First-principles data

hydroxylated rutile SnO2(110), with 4.7 terminal OH and 4.7 bridging OH per nm², reaction O-Sn(NMe2)3* + O3 → O-Sn(NMe2)2(NMeCH2-OOOH)* (oxidant's insertion; following O-H* + Sn(NMe2)4 → O-Sn(NMe2)3* + HNMe2; the grafted Sn is bonded to one O and one OH of the surface), 1.29 nm² cell / r²SCAN+rVV10 (remark: sensitive to the slab's thickness; the starting surface has a lower form) / interatomic distance of the newly created C-O bond in the reaction product: 1.48 Å / interatomic distance of the newly created H-O bond in the reaction product: 1.00 Å